r2SCAN predicts that CuAl2 (θ phase) (211) twin boundary with Cu on Al sites (antisite on the Al sublattice, 1.5 Å from the boundary plane, areal density 1/0.74 nm⁻²) (remark: not checked against measurements) has a segregation energy E_seg (zero: solute substituting in bulk CuAl2, negative: bound) of -0.36 eV.

LAK ΔSCF on r2SCAN geometries predicts that an O atom (bonded to 1 Mg at 1.91 Å and 2 Hf at 2.00 to 2.04 Å; bonded to the added Mg; 4.2 Å into the amorphous HfO2 from the electrode's outer plane) at Mg on Hf's site (3.1 Å into the amorphous HfO2 from the electrode's outer plane) in a stack of amorphous HfO2 between TiN(001) electrodes with 5.2 more O per nm² (remark: atoms' shifts narrowly missed their lab check; one small model of the interface; the stack has a lower, rebuilt form; the shift's zero is unsure by a few tenths of an eV) has an O 1s XPS chemical shift from the mean binding energy 3–5.5 Å from the metal electrode in defect-free amorphous HfO2 of -0.88 eV.

LC-ωPBE-D3(BJ)/SMD//B3LYP-D4 predicts that the reaction of the OH⁻ anion with SiF3–GeH3 (model compound for SiGe) that cleaves the Si–Ge linkage in water (with 3 extra explicit water molecules and 1 M etchant, via an associative route) (remark: this method missed its lab check) has a ΔG(separated reactants → product complex) at 25 °C of -158.6 kJ mol⁻¹.

ωB97M-V//ωB97X-D3(BJ) predicts that the gas-phase dissociative electron attachment e⁻ + SiF(NHMe) → Si(NHMe) + F⁻ (remark: not checked against measurements) has a 0 K thermochemical threshold energy of 3.05 eV.

ωB97M-V with measured sublimation enthalpies and rev-vdW-DF2's formation energy of the solid predicts that the reaction Ti(CH3CH(CH3)O)4(g) + 2 SiH4(g) → TiSi2(s) + 4 CH3C(CH3)O(g) + 6 H2(g) (remark: this method missed its lab check) has a reaction enthalpy at 298 K of 4.02 eV.

PBEsol on rescaled r2SCAN geometries gives a free-standing 0.62 nm thick (111) film of NiSi2 (space group Fm-3m) (6 atomic layers, both faces Si-terminated and cut 0.78 Å above the next Ni layer, with 8 H atoms/nm² adsorbed in an ordered layer on the top face, 300 K, current along [1-21]) (remark: not checked against measurements; for the clean film: a slightly lower magnetic state may exist) a ballistic conductance relative to the clean film along the same crystal direction of 0.942.

optB88-vdW//r2SCAN+rVV10 gives an inhibitor layer of butanoic acid (bound by nPrCOOH + OH* → C4H7O2* + H2O) on OH-terminated amorphous Al2O3 (7.2 OH nm⁻²) (1.11 nm² of surface per supercell) (remark: r2SCAN+rVV10 missed its lab check on layers' densities and losses; one patch of a glass that a learned potential made; the slab has a lower form) a coverage-dependent reaction energy per added molecule (0 to 0.9 molecules per nm²) of -0.89 eV, a coverage-dependent reaction energy per added molecule (0.9 to 1.8 molecules per nm²) of -0.94 eV, a coverage-dependent reaction energy per added molecule (1.8 to 2.7 molecules per nm²) of -0.76 eV, a coverage-dependent reaction energy per added molecule (2.7 to 3.6 molecules per nm²) of -0.48 eV, a coverage-dependent reaction energy per added molecule (3.6 to 4.5 molecules per nm²) of -0.22 eV and a coverage-dependent reaction energy per added molecule (4.5 to 5.4 molecules per nm²) of 0.41 eV.

r2SCAN gives a Ga atom (bonded to 4 O; 2.56 Å from the defect) at an O vacancy holding one H (charge +1; as H on metal; the missing O was bonded to 1 In, 1 Ga and 1 Zn; nearest metals In at 1.8 Å, Zn at 2.5 Å, Ga at 2.6 Å, In at 3.2 Å and Zn at 3.4 Å) in amorphous In-Ga-Zn-O (In:Ga:Zn = 1:1:4) (remark: such values missed their lab check; a learned potential made the glass) a ⁷¹Ga C_Q of -22.3 MHz and an EFG tensor asymmetry of 0.72.

r2SCAN+rVV10 gives the etch step (*O)3SiH + H2O(g) → (*O)2SiH(OH) + *OH (H2O breaking the Si-O back bond) on hydroxylated α-cristobalite SiO2(101) surface with a single-silanol density of 4.9 OH/nm² (periodic surface cell, 1.63 nm² in area) (remark: this method missed its lab check on barriers) a barrier height measured from the adsorbed state of 1.83 eV, an apparent activation barrier relative to the separated reactants of 1.17 eV and a reverse activation energy of 0.80 eV.

LAK on r2SCAN geometries gives an O atom (bonded to 4 Ga; 3.41 Å from the defect) at an O vacancy (charge +2; the missing O was bonded to 3 Ga; nearest metals Ga at 1.7 Å, Ga at 2.0 Å, Ga at 2.0 Å, Ga at 3.0 Å and Ga at 3.5 Å) in amorphous Ga2O3 (remark: such values missed their lab check; a learned potential made the glass; includes a lasting rearrangement of the glass) a C_Q (e²qQ/h) of ¹⁷O of -1.70 MHz.

ωB97X-D3(BJ) gives gaseous GaH2(NMe3)⁻ (singlet, anion of: dihydrido(trimethylamine)gallium) a center–ligand internuclear distance R(Ga–H) of 1.722 Å, a distance between Ga and N of 2.481 Å, a H–Ga–H angle of 96 deg and a hydrogen–gallium–nitrogen angle of 84 deg.

HSE06 on r2SCAN geometries (VASP) predicts that Al on In's site at the intrinsic stacking fault on (111) in InP (space group F-43m, No. 216) (in the q = 0 charge state) (remark: not checked against measurements) has a segregation energy at the site closest to the fault plane (negative = bound) of 0.010 eV and a ΔE_seg (most favorable site near the fault, negative = segregation favored) of -0.004 eV.

DD-PBE0 on HSE06 geometries predicts that an Os substitutional on Ga (Os_Ga) in InGaZnO4 (space group P2/m, No. 10) (Ga and Zn ordered in rows, charge +2, spin 1/2, about Cs symmetry, nucleus: O with 1 Ga at 1.93 Å, 2 Zn at 2.05 Å and 1 Os at 2.06 Å, 2.06 Å from the atom with the most spin) has a ¹⁷O A_iso of 2.29 MHz, a ¹⁷O anisotropic HFCC A_aniso (A∥ = A_iso + 2A_aniso) of -3.60 MHz, a CQ(¹⁷O) of -2.24 MHz and an integrated spin magnetization in the atom's Voronoi volume of 0.021 electrons.

PBE0-D3(BJ)//ωB97X-D3(BJ) gives the gas-phase dissociative ionization e⁻ + COF2 → FCO + F⁺ + 2 e⁻ (remark: not checked against measurements) a 0 K thermochemical threshold energy of 22.59 eV.

HSE06 predicts that a P substitutional on Si complexed with a C vacancy defect (P_Si–Vac_C) in 4H-SiC (4H polytype, charge +2, spin 1/2, on the quasi-cubic site of C and the quasi-cubic site of Si, about C3v symmetry, nucleus: Si with 4 C at 1.88 to 1.89 Å, 4.43 Å from the atom with the most spin, mean of 3 alike) (remark: the isotropic part lacks core polarization) has a ²⁹Si principal hyperfine coupling constant (smallest in magnitude) of -5.84 MHz, a middle principal silicon-29 HFC value by magnitude of -6.01 MHz and a largest-magnitude principal value of the ²⁹Si hyperfine tensor of -6.86 MHz.

transition-state theory on r2SCAN+rVV10 gives the reaction [C2H3O2]H* + Ru(EtCp)2 → [C2H3O2]Ru(EtCp)* + EtCpH (Ru(EtCp)2 = bis(ethylcyclopentadienyl)ruthenium) at a full inhibitor layer of acetic acid (bound by AcOH + OH* → C2H3O2* + H2O; 3.9 per nm²), less one molecule per cell, on OH-terminated amorphous Ta2O5 (4.7 OH nm⁻²) (A = 1.27 nm², P = 10 Pa) (remark: not checked against measurements; from a constrained structure, not a true saddle; one patch of a glass that a learned potential made; the slab has a lower form; with estimated vibrations) a log₁₀ of the Arrhenius prefactor for the surface reaction starting from the adsorbed state, in s⁻¹, at 250 °C of 12.0 and a lg(k/s⁻¹) for the reaction starting from the adsorbed state, 250 °C of -10.2.

r2SCAN+rVV10 gives h-BN-like Al0.67Sc0.33N with 8.33% B substitution on the cation sublattice, layers constrained to be planar (-2% biaxial strain relative to the wurtzite phase's (0001) plane, one Al28Sc16B4N48 SQS cell) (remark: not checked against measurements) a lattice constant a of 3.180 Å and a lattice constant c of 4.752 Å.

HSE06-D3(BJ)//r2SCAN+rVV10 gives the reaction O-H* + Ru(chd)(CO)3 → O-Ru(CO)3(chd·H)* (Ru(chd)(CO)3 = tricarbonyl(1,3-cyclohexadiene)ruthenium) on β-Si3N4(0001) surface terminated with 6.0 OH nm⁻² and 6.0 NH nm⁻² (1.50 nm² of surface per supercell) (remark: not checked against measurements; the slab has a lower form) a reaction energy with the products still adsorbed, referenced to the separated reactants of 0.02 eV.

transition-state theory on HSE06-D3(BJ)//r2SCAN+rVV10 predicts that the etch step CHF3(g) → CHF2 (on 1 Ge) + F (on 1 Ge) (CHF3 breaking its C-F bond) on bare Ge(100), with buckled dimers (p(2×2)) (1.28 nm² cell) (remark: not checked against measurements) has a log10(rate/s⁻¹) per free site, from the gas at 1 Torr and 25 °C of -16.2, a log10(rate/s⁻¹) per free site, from the gas at 1 Torr and 250 °C of -8.5, a log10(rate/s⁻¹) per free site, from the gas at 1 Torr and 600 °C of -4.1, a log10(k/s⁻¹) from the adsorbed state at 25 °C of -9.1 and a log10(k/s⁻¹) from the adsorbed state at 250 °C of -0.1.

PBEsol predicts that polar orthorhombic (Pca21) Hf0.5Zr0.5O2 with La on 12.5% of the cation sites and compensating vacancies on 3.12% of the O sites ((001)-oriented film, ε = +2% (biaxial), one Hf14Zr14La4O62 special quasirandom structure, monodomain, x1 along the long cell axis, x3 along P referenced to fluorite) (remark: not checked against measurements; the polar phase is strongly distorted) has an effective piezoelectric coefficient d33,f of a clamped film along the film normal of -4.93 pm/V.

HSE06 + transition-state theory with a kT/h prefactor predicts that a Si DB backed by three N atoms near the interface of Si3N4 with the polar faces of GaN (1.0 Å into the amorphous Si3N4 from interface 2, the N face, (000-1), of GaN against Si3N4, total charge 0, reaction: Si-H + H′2 → Si-H′ + HH′) (remark: one path at one site in one model; not checked against measurements) has a log10(kf/s⁻¹) with zero-point energy correction at 125 °C of -9.3, a log10(kf/s⁻¹) with zero-point energy correction at 400 °C of 0.0, a log10 k_−1 (k_−1 in s⁻¹, reverse step, ZPE-corrected) at 125 °C of -18.2 and a log10 k_−1 (k_−1 in s⁻¹, reverse step, ZPE-corrected) at 400 °C of -5.3.

HSE06 on r2SCAN geometries predicts that an O atom (bonded to 1 In, 1 Ga and 2 Zn; 3.50 Å from the defect) at an O vacancy (charge +2; the missing O was bonded to 2 In, 1 Ga and 1 Zn; nearest metals In at 2.0 Å, Zn at 2.2 Å, Ga at 2.3 Å, In at 2.7 Å and Zn at 3.3 Å) in amorphous In-Ga-Zn-O (In:Ga:Zn = 1:3:6) (remark: such values missed their lab check; a learned potential made the glass; includes a lasting rearrangement of the glass) has a C_Q (e²qQ/h) of ¹⁷O of -3.07 MHz.

RPBE + transition-state theory with r2SCAN vibrations gives the Al vacancy on Al/Cu-terminated C2/m CuAl(20-1) (ideal cut, cell with β = 125°) (remark: the same calculation in r2SCAN missed its lab check on pure metals' adatoms; a lower form of the defect may exist; another, rearranged cut of this plane is lower; this ideal face wouldn't be stable in equilibrium) a log10 D_defect (cm²/s) at 300 °C, ⊥ [0-10] of -8.1, a log10(δD_s / cm³ s⁻¹) at 100 °C across [0-10], stoichiometric crystal of -30.4, a log10(δD_s / cm³ s⁻¹) at 300 °C across [0-10], stoichiometric crystal of -22.7 and a log10(δD_s / cm³ s⁻¹) at 400 °C across [0-10], stoichiometric crystal of -20.6.

ωB97M-V//PBE0-D3(BJ) gives the gas-phase reaction GeEtCl3 → GeHCl3 + C2H4 (remark: not checked against measurements) a ΔH‡_298K for a single step of 360.7 kJ mol⁻¹, a single-step barrier height in Gibbs free energy at 298 K and 1 bar of 365 kJ mol⁻¹, a single-step barrier height in Gibbs free energy at 500 K and 1 bar of 368 kJ mol⁻¹ and a single-step barrier height in Gibbs free energy at 700 K and 1 bar of 370 kJ mol⁻¹.